## the gas-phase ligand exchange TiH2I2 + BH3 → TiH3I + BH2I
collision-limit rate theory on ωB97M-V//ωB97X-D3(BJ) results
remark: not checked against measurements; no saddle was found, and the real rate may be far lower; the pair may be trapped as a complex
log10 of an upper bound on the high-pressure-limit rate coefficient in cm³ molecule⁻¹ s⁻¹ at 100 °C: -25.0
log10 of an upper bound on the high-pressure-limit rate coefficient in cm³ molecule⁻¹ s⁻¹ at 200 °C: -21.5
log10 of an upper bound on the high-pressure-limit rate coefficient in cm³ molecule⁻¹ s⁻¹ at 300 °C: -19.2
log10 of an upper bound on the high-pressure-limit rate coefficient in cm³ molecule⁻¹ s⁻¹ at 400 °C: -17.6

## tetragonal strontium titanate, Al-H pair (Al_{Ti}–H_{i}), charge +1, spin 1/2, about C1 symmetry, nucleus: O with 1 H at 1.82 Å, 1 Al at 1.89 Å, 1 Ti at 2.22 Å and 3 Sr at 2.71 to 2.86 Å, 2.37 Å from the atom with the most spin
r2SCAN on HSE06 geometries results
remark: some of the distortion may be the host's own; in a test radical the isotropic part was over 25% off the all-electron value
¹⁷O isotropic hyperfine coupling constant: -59.9 MHz
¹⁷O anisotropic hfi parameter (A∥ − a)/2: -61.1 MHz

## reaction acac* → CH3C(CH)O* + CH3CO* on Al-terminated NiAl(100), acac: acetylacetonate
harmonic transition-state theory on RPBE//rev-vdW-DF2 results
remark: the barrier may be too low, as DFT didn't follow the whole path
log10 of the rate constant of the forward reaction in s⁻¹ at 200 °C: 12.7
log10 of the rate constant of the forward reaction in s⁻¹ at 300 °C: 12.9
log10 of the rate constant of the forward reaction in s⁻¹ at 400 °C: 13.1
300 °C reverse rate constant per site at unit coverages, log10(k/s⁻¹): 3.7

## pristine Mo(110) slab, band of the symmetric Mo-N stretch of NH bonded to three Mo (one mode per cell) at the reacting site after the step NH2* → NH* + H* (earlier: NH2 is adsorbed alone), 1.1 nm² cell
r2SCAN+rVV10 results
remark: such values missed their lab check in r2SCAN+rVV10; the product may have lower forms
harmonic vibrational frequency: 565 cm⁻¹
harmonic frequency ω of the deuterated analog (D for H): 554 cm⁻¹

## amorphous Ga2O3, O atom (bonded to 3 Ga; 2.66 Å from the defect) at an O vacancy holding one H (charge -1; as H on metal; the missing O was bonded to 3 Ga; nearest metals Ga at 1.9 Å, Ga at 2.0 Å, Ga at 2.2 Å, Ga at 3.0 Å and Ga at 3.2 Å)
r2SCAN results
remark: such values missed their lab check; a learned potential made the glass; metals trap two of the electrons
nuclear quadrupole coupling constant C_Q of ¹⁷O: 6.36 MHz
EFG asymmetry parameter η: 0.20

## a-In-Ga-O (cation ratio In:Ga = 1:5), Ga atom (with a share of the trapped electrons; neighbours O at 1.79, 1.91 and 2.03 Å; nearest metal Ga at 2.43 Å; 1.8 Å from the defect) at an O vacancy (charge 0; the missing O was bonded to 1 In and 2 Ga; nearest metals Ga at 1.3 Å, Ga at 1.8 Å, In at 2.4 Å, Ga at 3.3 Å and Ga at 3.6 Å)
r2SCAN results
remark: such values missed their lab check; a learned potential made the glass
⁷¹Ga C_Q: -35.3 MHz
EFG asymmetry parameter η: 0.57

## hexagonal molybdenum phosphide (P-6m2), vanadium interstitial
optB86b-vdW on r2SCAN geometries results
remark: not checked against measurements
V defect formation energy (reference: elemental bulk V): 4.95 eV

## rock salt Zn0.67Mg0.33O with Sc on 12.5% of the cation sites and compensating vacancies on 6.25% of the cation sites, stress-free, one quasi-random Zn23Mg16Sc6O48 cell
PBEsol results
remark: the same calculation in HSE06 missed its lab check
theoretical bandgap energy (counting any defect levels): 2.10 eV

## product complex of the gas-phase reaction CoCp(CO)2 + SiH(OSiH3)3 → CoH(CO)2 + Si(OSiH3)3(cyclo[CHCHCHCHCH]), singlet; second reactant: a molecular model of a hydride; surface modeled: silica
ωB97X-D3(BJ) results
Si-C bond distance (bond that forms during the reaction): 1.87 Å
Mayer bond order of the new Si–C bond made by the reaction: 1.03

## polar orthorhombic ZrO2 (space group 29) with cation-site Sr at 6.25% and compensating O vacancies on 3.12% of the O sublattice, (111) film at 0% biaxial strain, one quasi-random Zr30Sr2O62 cell, uniform polarization reversal with oxygen crossing the cation planes, through Pbcm
r2SCAN+rVV10 results
average anion displacement during polarization switching, measured against the cations: 0.691 Å
effective charge per anion over the polarization reversal path: -2.00 e

## SiC (P63mc), Ga on Si's site at the C core of the basal 90° Shockley partial, 4H polytype, Burgers vector 1/3⟨1-100⟩, line along ⟨11-20⟩, glide plane (0001), core structure: glide set, with the single-period reconstruction, one defect per 12.3 Å of line
HSE06 on r2SCAN geometries results
remark: the same calculation in r2SCAN missed its lab check in Si
defect–dislocation binding energy for q = -1, positive for attraction: 0.50 eV
defect–dislocation binding energy for q = 0, positive for attraction: 1.07 eV

## bare rutile GeO2(110), ordered monolayer of the thiol C4H10S (R-SH → RS* + H*, R = butyl, H* on a surface anion), 2.8 molecules per nm², 1 per cell
rev-vdW-DF2 results
remark: this kind of calculation missed its lab check; sensitive to the slab's thickness
SAM thickness (uncoated surface's top atom to molecules' top atom, H atoms excluded): 4.0 Å

## alpha-cristobalite SiO2 (101) surface carrying 4.9 × 10¹⁴ single silanols/cm², band of the bend of CH bonded to two C and Hf (mixed with the Si-O stretch of OH bonded to Si; the 4th highest in wavenumber of 5 such; 5 modes per cell) at the reacting site after the step O-Hf(C5H5)2Cl* + H2O → O-Hf(C5H5)2(OH)* + HCl (earlier: HfCp2Cl2 binds at O-H and loses Cl as HCl), 1.6 nm² cell
PBEsol results
remark: such values missed their lab check in r2SCAN+rVV10; another conformer than in r2SCAN+rVV10; the product may have lower forms
harmonic freq. (intensity-weighted avg.): 922 cm⁻¹

## a-InGaZnO (In:Ga:Zn = 5:1:3), O atom (bonded to 2 In and 1 Zn; to 3 In and 1 Zn without the defect; 3.44 Å from the defect) at an O vacancy (charge +2; the missing O was bonded to 3 In and 1 Zn; nearest metals Zn at 2.1 Å, In at 2.5 Å, In at 2.6 Å, In at 2.8 Å and Zn at 3.1 Å)
HSE06 on r2SCAN geometries results
remark: such values missed their lab check; a learned potential made the glass; includes a lasting rearrangement of the glass
nuclear quadrupole coupling constant C_Q of ¹⁷O: 4.65 MHz

## short-circuited W(110)/Hf0.5Zr0.5O2(001)/W(110) capacitor with a polar Pca2_1 film, 8 cation planes thick, ordered alloy, bcc W strained to fit the film, abrupt single-domain model, polarization counted from cubic fluorite, with Hf in place of all the outermost cations at its top interface, polarized away from the top interface, planes counted from the interface that the polarization points away from
r2SCAN+rVV10 results
remark: not checked against measurements
Bader charge averaged over the cations in cation plane 1: 2.45 e
Bader charge averaged over the cations in cation plane 2: 2.67 e
Bader charge averaged over the cations in cation plane 3: 2.67 e
Bader charge averaged over the cations in cation plane 4: 2.67 e
Bader charge averaged over the cations in cation plane 5: 2.67 e
Bader charge averaged over the cations in cation plane 6: 2.67 e

## a shorted capacitor of polar (Pca21) HfO2 (001) between Nb(110) electrodes, 8 cation planes thick, bcc Nb strained to fit the film, abrupt single-domain model, polarization counted from cubic fluorite
RPBE on r2SCAN+rVV10 geometries results
remark: not checked against measurements
out-of-plane electric field in the film (negative when opposite to the polarization): 2.7 MV/cm

## amorphous Ga-Zn oxide (Ga:Zn = 5:1), O atom (bonded to 2 Ga and 1 Zn; 3.43 Å from the defect) at an O vacancy holding one H (charge +1; as H on metal; the missing O was bonded to 3 Ga; nearest metals Ga at 1.6 Å, Ga at 1.9 Å, Ga at 2.3 Å, Ga at 3.2 Å and Ga at 3.6 Å)
r2SCAN results
remark: not checked against measurements; a learned potential made the glass; includes a lasting rearrangement of the glass; without the cell's charged background, about 0.2 eV higher per unit of positive charge; with the core hole its sign may differ
initial-state O 1s core-level shift (CLS) from the mean O binding energy in the defect-free film: 0.06 eV
initial-state ΔBE(O 1s) vs. the same atom without the defect: 0.06 eV

## elementary step MoCl4(ads) + H(ads) → MoCl3(ads) + HCl(ads) on tetragonal MoSi2(112) (Si termination) precovered with 7.3 H nm⁻², 1.24 nm² cell
r2SCAN+rVV10//rev-vdW-DF2 results
remark: the same calculation in rev-vdW-DF2 missed its lab check on clean surfaces' barriers; the barrier may be too high, as the path starts above the reactants' lowest state; the surface itself rearranges; the layer rearranges into a higher form than its reference, and a lower one may exist; the barrier may be too low, as DFT didn't follow the whole path; only an estimate, as no saddle converged
activation energy E_a (reference: reactants adsorbed separately): 1.87 eV
transition-state destabilisation relative to the clean surface, both energies referenced to the gas (positive = less stable): 1.13 eV

## freestanding (011)-oriented Hf0.5Zr0.5O2 thin film 8 cation layers thick, cut from the ferroelectric orthorhombic Pca2_1 phase, polar axis c, Hf and Zr in alternate planes, at -3% biaxial strain, bare
r2SCAN+rVV10 results
remark: not checked against measurements; it may have no barrier to the lower form; only metastable
cation Bader charge averaged over cation layer 1 (layer 1 at the positive polar face): 2.57 e
cation Bader charge averaged over cation layer 2 (layer 1 at the positive polar face): 2.63 e
cation Bader charge averaged over cation layer 3 (layer 1 at the positive polar face): 2.66 e
cation Bader charge averaged over cation layer 4 (layer 1 at the positive polar face): 2.67 e
cation Bader charge averaged over cation layer 5 (layer 1 at the positive polar face): 2.66 e
cation Bader charge averaged over cation layer 6 (layer 1 at the positive polar face): 2.66 e

## an N vacancy near the interface of SiO2 on Si3N4 (model 2), 2.2 Å into the amorphous Si3N4 from interface 2, at a site bonded to 3 Si
HISS results
remark: one site in one model; the same calculation in HSE06 missed its lab check
ε(+1/-1) − E_VBM, a-Si3N4: 3.45 eV

## a free-standing (001) film of 6 cation layers cut from monoclinic (P21/c) Hf0.5Zr0.5O2, Hf and Zr in alternate planes, 2×1 cell, bare, doped with 2 Nd for Hf and 1 O vacancy per 53 Å² cell, dopants in the second cation layer at the face with the lower vacuum level before doping
r2SCAN on r2SCAN+rVV10 geometries results
remark: the same calculation in r2SCAN+rVV10 missed its lab check; the doped film is only metastable; includes a move of the O vacancy to the surface
ΔE_seg from the slab center, negative if favorable: 0.065 eV per Nd

## monoclinic zirconia, Ge-F pair (Ge_{Zr}–F_{i}), charge 0, spin 1/2, about C1 symmetry, nucleus: O with 3 Zr at 2.04 to 2.11 Å, 4.58 Å from the atom with the most spin
r2SCAN on HSE06 geometries results
remark: a lower, rearranged state exists; in a test radical the isotropic part was over 25% off the all-electron value
¹⁷O isotropic hyperfine coupling constant: -6.32 MHz
¹⁷O anisotropic hfi parameter (A∥ − a)/2: -3.98 MHz

## 1L-PtSe2 on polar 1L-Al2Se3 (α-In2Se3 type), 1×1 on 1×1 cells, the polar layer strained to fit, as the polar layer's dipole switches from away from PtSe2 to toward it
rev-vdW-DF2 results
remark: not checked against measurements; sensitive to the choice of valence shells
(E_final − E_initial)/A: 0.89 meV/Å^2

## AlI3 on Al-terminated theta-phase CuAl2(001) with a preadsorbed iodine density of 6.8 × 10¹⁴ atoms/cm², 1.46 nm² cell
rev-vdW-DF2 results
remark: this method missed its lab check on clean surfaces; the surface itself rearranges
ΔE_ads (negative for stable adsorption): -0.52 eV